zinc-blende AlAs in F-43m, C on As's site next to a vacancy of As, charge +2, Cs symmetry, local vibrational mode: the 2nd highest of 8
functional: r²SCAN
remark: the structure may be metastable in r2SCAN
harmonic isotopic shift Δν relative to ¹²C on ¹³C labeling of the defect's C atom: -20.0 cm⁻¹

wurtzite GaN in P63mc, Mg on Ga's site next to interstitial Be, charge +1, Cs symmetry, local vibrational mode: the 7th highest of 8, mostly of atoms other than the defect's Be, in a phonon gap
functional: r²SCAN
remark: its lab check passed, but had no case like this
isotope shift of the harmonic wavenumber (²⁶Mg in place of ²⁴Mg at a Mg 2.26 Å from the defect's Be): -4.1 cm-1

zinc-blende GaAs in F-43m, C on As's site next to interstitial Li, charge 0, C3v symmetry, local vibrational mode: the highest of 4, mainly a stretch of Ga-C
functional: r²SCAN
change in harmonic vibrational wavenumber on substituting ⁶Li for ⁷Li in the defect: 1.4 cm⁻¹
harmonic isotopic shift Δν relative to ¹²C on ¹³C labeling of the defect's C atom: -19.8 cm⁻¹

CuAu-I ordered InGaAs2 in P-4m2, C on As's site next to interstitial H, In and Ga in alternate (001) planes (the real alloy is mostly random), charge 0, Cs symmetry, local vibrational mode: the 2nd highest of 6, a bend or wag of H across its bond to C
functional: r²SCAN
remark: the structure may be metastable in r2SCAN
harmonic isotopic shift Δν relative to ¹²C on ¹³C labeling of the defect's C atom: -3.9 cm⁻¹

cubic zinc monosulfide, S antisite on the Zn site (SZn), charge +2, Cs symmetry, local vibrational mode: the 2nd highest of 3 found about its light atoms, mainly a stretch of S-S
functional: r²SCAN
remark: the structure may be metastable in r2SCAN; the ground state's spin is unsure; the defect has a further local mode, which wasn't calculated; less sure, as it changed much with one k-point
harmonic isotope shift for ³²S → ³⁴S at the S atom of the defect: -6.1 cm⁻¹
isotope shift of the harmonic wavenumber (³⁴S in place of ³²S at an S 2.12 Å from the defect's S): -5.9 cm-1

germanium, O interstitial defect complexed with a substitutional P impurity (O$_{\mathrm{i}}$–P$_{\mathrm{Ge}}$), at the measured lattice, charge +1, Cs symmetry, local vibrational mode: the 2nd highest of 4
functional: r²SCAN
Δω$_{harm}$ (¹⁶O → ¹⁸O at the defect O): -8.4 cm⁻¹

zinc monoselenide, Se vacancy complexed with a N-for-Se substitution (VSe–NSe), charge -1, Cs symmetry, local vibrational mode: the highest of 4, mainly a stretch of Zn-N
functional: r²SCAN
remark: the structure may be metastable in r2SCAN
ν$_{harm}$(¹⁵N) − ν$_{harm}$(¹⁴N) for isotopic substitution of the defect N: -18.2 cm⁻¹

beta-gallium sesquioxide, N-for-O substitution complexed with a Li-for-Ga substitution (NO–LiGa), charge +1, at a 3-fold site of O and a 4-fold site of Ga, C1 symmetry, local vibrational mode: the only one, mainly a stretch of O-N
functional: r²SCAN
remark: its lab check passed, but had no case like this
ν$_{harm}$(¹⁵N) − ν$_{harm}$(¹⁴N) for isotopic substitution of the defect N: -24.8 cm⁻¹
harmonic isotopic shift on replacing ¹⁶O with ¹⁸O at a site 1.28 Å from the defect's N: -32.3 cm⁻¹

cubic boron monoarsenide in F$\bar{4}$3m, No. 216, Si-for-B substitution complexed with a C-for-As substitution (SiB–CAs), charge 0, C3v symmetry, local vibrational mode: the 8th highest of 9, 2-fold degenerate, in a phonon gap
functional: r²SCAN
remark: its lab check passed, but had no case like this
harmonic isotopic shift Δν relative to ¹²C on ¹³C labeling of the defect's C atom: -4.5 cm⁻¹
change in harmonic wavenumber when the defect's silicon-28 atom is replaced by silicon-30: -4.2 cm⁻¹

2H-tungsten(IV) sulfide, Ta-for-W substitution complexed with a N-for-S substitution (TaW–NS), 2H polytype, at the measured lattice, charge 0, Cs symmetry, local vibrational mode: the 2nd highest of 4, mainly a stretch of Ta-N
functional: r²SCAN
ν$_{harm}$(¹⁵N) − ν$_{harm}$(¹⁴N) for isotopic substitution of the defect N: -19.4 cm⁻¹

cubic Sc2O3 in Ia-3, vacancy of O next to interstitial H, charge +1, C1 symmetry, local vibrational mode: the highest of 3
functional: r²SCAN
remark: the H fills the vacancy
harmonic frequency shift on replacing the defect's hydrogen with deuterium: -322.8 cm⁻¹
harmonic isotopic frequency ratio ω_H/ω$_D$ (D substituted for the H atom of the defect): 1.390

cadmium(II) telluride, H interstitial defect complexed with a Te vacancy (H$_{\mathrm{i}}$–V$_{\mathrm{Te}}$), charge -1, C2v symmetry, local vibrational mode: the 2nd highest of 3, a bend or wag of H across its bonds to Cd and Cd
functional: r²SCAN
remark: the cell may be too small
harmonic frequency shift on replacing the defect's hydrogen with deuterium: -166.3 cm⁻¹
harmonic isotopic frequency ratio ω_H/ω$_D$ (D substituted for the H atom of the defect): 1.409

zinc-blende InP in F-43m, Mg on In's site next to Si on In's site, charge 0, Cs symmetry, local vibrational mode: the 4th highest of 12 found about its light atoms
functional: r²SCAN
remark: further local modes may be missing
harmonic isotopic frequency shift on replacing ²⁴Mg with ²⁶Mg at the defect's Mg site: -5.7 cm⁻¹

2H-MoS2 in P63/mmc, Cl on S's site next to N on S's site, 2H polytype, at the measured lattice, charge -1, Cs symmetry, local vibrational mode: the highest of 4
functional: r²SCAN
ν$_{harm}$(¹⁵N) − ν$_{harm}$(¹⁴N) for isotopic substitution of the defect N: -18.9 cm⁻¹

zinc telluride, N-for-Te substitution complexed with an Al-for-Zn substitution (NTe–AlZn), charge 0, C3v symmetry, local vibrational mode: the highest of 4 found about its light atoms, shared by the defect's Al and N
functional: r²SCAN
remark: further local modes may be missing
ν$_{harm}$(¹⁵N) − ν$_{harm}$(¹⁴N) for isotopic substitution of the defect N: -16.3 cm⁻¹

cubic yttrium sesquioxide in Ia$\bar{3}$, No. 206, N-for-O substitution complexed with an Al-for-Y substitution (NO–AlY), charge +2, C1 symmetry, local vibrational mode: the 2nd highest of 5, shared by the defect's Al and N
functional: r²SCAN
remark: its lab check passed, but had no case like this
ν$_{harm}$(¹⁵N) − ν$_{harm}$(¹⁴N) for isotopic substitution of the defect N: -4.3 cm⁻¹
harmonic isotopic shift on replacing ¹⁶O with ¹⁸O at a site 1.78 Å from the defect's Al: -9.6 cm⁻¹